DFT results

## noncrystalline SiO2 with a mixed termination of Me3SiO (2.1 per nm²) and OH (2.1 per nm²), etch step (*O)3Si(OSi(CH3)3) + H2O(g) → (*O)2Si(OH)(OSi(CH3)3) + *OH (H2O breaking the Si-O back bond), Si site with initial Si-O bond lengths of 1.59, 1.61, 1.65 and 1.65 Å, cleavage of the 1.65 Å bond, 1.45 nm² surface cell
rev-vdW-DF2//r2SCAN+rVV10 results
remark: not checked against measurements; one patch of a glass that a learned potential made; one site of one small amorphous model
ΔE_ads prior to reaction (< 0 when bound): -0.31 eV
E_rxn (product minus isolated reactants): -1.05 eV
relative energy of the product at the best site found (separated reactants as zero): -1.36 eV

## fluorinated (-111) surface of monoclinic HfO2 with 18.3 F atoms per nm², ligand transfer F* + CCl4 → Cl* + CFCl3, which hands Cl to a top Hf atom (originally bonded to 5 F and 3 O), 1.31 nm² surface cell
r2SCAN+rVV10 results
remark: not checked against measurements; the starting site has a lower form; the surface is metastable, as it has a lower form
ΔE_ads before reaction (negative if bound): -0.47 eV
energy of reaction from the isolated reactants to the adsorbed products, without desorption: 0.41 eV
energy of reaction from isolated reactants to desorbed products, with the surface in its most stable structure found: 0.16 eV

## AlN(000-1)-(2×2)-Al_ad, clean surface, reaction C3H8(g) → CH(CH3)2* + H* (dissociative adsorption; CH(CH3)2 goes to the Al adatom and H to the N rest atom) at an adatom and the nearest rest atom (bare Al and bare N), 1.00 nm² surface cell
HSE06-D3(BJ)//r2SCAN+rVV10 results
remark: not checked against measurements
adsorption energy of the reactant before it reacts (negative values mean binding): -0.78 eV
energy change on going from the separated reactants to the product: -2.50 eV

## H-terminated Ge(100)-(2×1) (one H per dimer atom), etch step (*Ge)2(*GeH)Ge(OH) + HF(g) → (*Ge)2GeF(OH) + *GeH2 (HF breaking the Ge-Ge dimer bond), 1.28 nm² surface cell
HSE06-D3(BJ)//r2SCAN+rVV10 results
remark: not checked against measurements
ΔE_ads prior to reaction (< 0 when bound): -0.60 eV
E_rxn (product minus isolated reactants): -0.50 eV

## Si(111)(2×2) surface reconstructed with adatoms and rest atoms, no adsorbates, etch step SOCl2(g) → Cl (on 1 Si) + SOCl (on 1 Si) (SOCl2 breaking its S-Cl bond), 1.54 nm² surface cell
rev-vdW-DF2//r2SCAN+rVV10 results
remark: not checked against measurements
ΔE_ads before reaction (negative if bound): -0.60 eV
energy change from the separated reactants to the product: -2.77 eV
ΔE_rxn for the same dissociation from isolated reactants to the lowest-energy product located (not necessarily the bonding shown in the equation): -2.91 eV

## clean rutile-type GeO2(110), etch step CF4(g) → CF3 (on 1 O) + F (on 1 Ge) (CF4 breaking its C-F bond), 1.07 nm² surface cell
RPBE//r2SCAN+rVV10 results
remark: not checked against measurements; sensitive to the slab's thickness
ΔE_ads prior to reaction (< 0 when bound): 0.23 eV
E_rxn (product minus isolated reactants): -0.37 eV

## α-Al2O3 (0001) surface without adsorbates, etch step Br2(g) → Br (on 1 Al) + Br (on 1 O), with the surface's O-Al formed (Br2 breaking its Br-Br bond), 1.37 nm² surface cell
rev-vdW-DF2//r2SCAN+rVV10 results
remark: not checked against measurements
ΔE_ads prior to reaction (< 0 when bound): -0.77 eV
E_rxn (product minus isolated reactants): -0.48 eV

## (100) face of β-ZrF4, ligand transfer F* + Zn(C2H5)2 → C2H5* + ZnF(C2H5), which hands C2H5 to a top Zr atom (originally bonded to 6 F), 1.54 nm² surface cell
RPBE//r2SCAN+rVV10 results
remark: not checked against measurements
ΔE_ads before reaction (negative if bound): 1.08 eV
net reaction energy including product desorption, relative to the separated reactants: 1.30 eV

## (100) facet of HfF4, ligand transfer F* + SiBr4 → Br* + SiFBr3, which hands Br to a top Hf atom (originally bonded to 6 F), 1.52 nm² surface cell
rev-vdW-DF2//r2SCAN+rVV10 results
remark: not checked against measurements
ΔE_ads before reaction (negative if bound): -0.38 eV
energy of reaction from the isolated reactants to the adsorbed products, without desorption: -0.41 eV
energy of reaction from isolated reactants to desorbed products, with the surface in its most stable structure found: -0.21 eV

## clean Ge(001)-2×1, reaction SnH4(g) → SnH3* + H* (dissociative adsorption; SnH3 goes to the Sn atom and H to the Ge atom) at the two atoms of one dimer (bare Ge and bare Sn), 2.56 nm² cell
RPBE//r2SCAN+rVV10 results
remark: not checked against measurements
adsorption energy of the reactant before it reacts (negative values mean binding): 0.03 eV
energy change from the separated reactants to the product, at the best site located: -0.93 eV

## otherwise clean GaN(10-10), with one Al atom in the nearest like top site that isn't bonded to the site, reaction NH3(g) + CH3* → NH2* + CH4(g) (exchange with a surface group; the molecule's H atom bonds to the surface group's C atom, and the rest of the molecule stays on the surface) at a surface Ga atom, a neighbouring N bears H, 1.32 nm² cell
ωB97M-V//r2SCAN+rVV10 results
remark: not checked against measurements
adsorption energy of the reactant before it reacts (negative values mean binding): -1.98 eV
overall reaction energy, from separated reactants to separated products: -0.72 eV
energy of reaction from isolated reactants to adsorbed products, before any product desorbs: -0.64 eV

## β-Si3N4(0001) with 6.0 NH2 and 6.0 NH per nm², reaction N-H* + Zr(MeCp)2Me(OMe) → N-Zr(MeCp)2(OMe)* + CH4 (first ligand exchange), 1.50 nm² cell
rev-vdW-DF2//r2SCAN+rVV10 results
remark: not checked against measurements
ΔE_ads of the pre-reaction complex (negative when bound): -0.68 eV
energy of the separated products relative to the separated reactants: -0.98 eV
overall reaction energy at the most favourable site found (isolated reactants → isolated products): -1.28 eV
E(adsorbed products before desorption) − E(separated reactants): -1.15 eV
E_des of the gas-phase product: 0.17 eV

## clean GaAs(110), strained by −3.0% in its plane, reaction AsH3(g) → AsH2* + H* (dissociative adsorption; AsH2 goes to the Ga atom and H to the As atom) at two bonded surface atoms (bare Ga and bare As), 1.27 nm² cell
HSE06-D3(BJ)//r2SCAN+rVV10 results
remark: not checked against measurements
adsorption energy of the reactant before it reacts (negative values mean binding): -0.82 eV
energy change on going from the separated reactants to the product: -0.26 eV
energy change from the separated reactants to the product, at the best site located: -0.88 eV

## fluorinated (010)-oriented beta-phase Ga2O3, fluorine areal density 11.6×10¹⁴ cm⁻², ligand transfer F* + SiH4 → H* + SiH3F, which hands H to a top Ga atom (originally bonded to 3 F and 2 O), 1.37 nm² surface cell
HSE06-D3(BJ)//r2SCAN+rVV10 results
remark: not checked against measurements; the surface is metastable, as it has a lower form
ΔE_ads before reaction (negative if bound): -0.62 eV
net reaction energy including product desorption, relative to the separated reactants: -0.32 eV
energy of reaction from the isolated reactants to the adsorbed products, without desorption: -1.08 eV
desorption energy of the volatile product: 0.76 eV

## Si0.5Ge0.5(100)-(2×1):Cl (one Cl per dimer atom), etch step (*Ge)(*Si)SiCl2 + HCl(g) → (*Ge)SiCl3 + *SiH (HCl breaking the Si-Si back bond; once the site has reacted with 1 HCl), 1.22 nm² surface cell
HSE06-D3(BJ)//r2SCAN+rVV10 results
remark: not checked against measurements; includes the strain of a crowded layer; one random arrangement of the alloy
ΔE_ads prior to reaction (< 0 when bound): -0.18 eV

## clean (110)-oriented InAs surface, reaction Ga(C2H5)3(g) → Ga(C2H5)2* + C2H5* (dissociative adsorption; Ga(C2H5)2 goes to the As atom and C2H5 to the In atom) at two bonded surface atoms (bare In and bare As), 1.57 nm² surface cell
r2SCAN+rVV10 results
remark: not checked against measurements
adsorption energy of the reactant before it reacts (negative values mean binding): -1.36 eV
energy change on going from the separated reactants to the product: -1.38 eV

## otherwise adsorbate-free InP(110) surface, reaction AsH3(g) + Cl* → AsH2* + HCl(g) (exchange with a surface group; the molecule's H atom bonds to the surface group's Cl atom, and the rest of the molecule stays on the surface) at a surface In atom, H* on an P next to the site, 1.47 nm² cell
ωB97M-V//r2SCAN+rVV10 results
remark: not checked against measurements
adsorption energy of the reactant before it reacts (negative values mean binding): -0.89 eV
overall reaction energy, from separated reactants to separated products: 0.82 eV
energy of reaction from isolated reactants to adsorbed products, before any product desorbs: 0.37 eV
desorption energy of the gas-phase product: 0.45 eV

## fluorinated monoclinic ZrO2(-111), with 18.0 F per nm², ligand transfer F* + SiHCl(CH3)2 → H* + SiFCl(CH3)2, which hands H to a top Zr atom (originally bonded to 5 F and 3 O), 1.33 nm² cell
ωB97M-V//r2SCAN+rVV10 results
remark: not checked against measurements; the starting site has a lower form; the surface is metastable, as it has a lower form
ΔE_ads before reaction (negative if bound): -0.66 eV
energy of reaction from the isolated reactants to the adsorbed products, without desorption: 0.09 eV
energy of reaction from isolated reactants to desorbed products, with the surface in its most stable structure found: 0.47 eV

## (100) facet of LiF, ligand transfer F* + NbCl5 → Cl* + NbFCl4, which hands Cl to a top Li atom (originally bonded to 5 F), 1.18 nm² surface cell
r2SCAN+rVV10 results
remark: not checked against measurements
ΔE_ads before reaction (negative if bound): -1.26 eV
net reaction energy including product desorption, relative to the separated reactants: 0.05 eV
energy of reaction from the isolated reactants to the adsorbed products, without desorption: -1.00 eV
desorption energy of the volatile product: 1.05 eV

## fluorinated bixbyite In2O3(111), with 3.4 F per nm², ligand transfer F* + SiCl2(CH3)2 → Cl* + SiFCl(CH3)2, which hands Cl to a top In atom (originally bonded to 3 O and 3 F), 1.78 nm² cell
HSE06-D3(BJ)//r2SCAN+rVV10 results
remark: not checked against measurements; the reagent may bind far more strongly at the surface's O
ΔE_ads before reaction (negative if bound): -0.56 eV

## fluorinated hexagonal wurtzite (P6_3mc) ZnO(10-10) with 11.9 F/nm², ligand transfer F* + SiHCl3 → Cl* + SiHFCl2, which hands Cl to a top Zn atom (originally bonded to 4 F and 1 O), 1.34 nm² surface cell
RPBE//r2SCAN+rVV10 results
remark: not checked against measurements; the surface is metastable, as it has a lower form
ΔE_ads before reaction (negative if bound): 0.38 eV

## clean (110)-oriented GaAs surface, reaction Ga(CH3)3(g) → Ga(CH3)2* + CH3* (dissociative adsorption; Ga(CH3)2 goes to the N atom and CH3 to the Ga atom) at two bonded surface atoms (bare Ga and bare N), 1.35 nm² surface cell
rev-vdW-DF2//r2SCAN+rVV10 results
remark: not checked against measurements; the adsorbed state is at another site
adsorption energy of the reactant before it reacts (negative values mean binding): -0.75 eV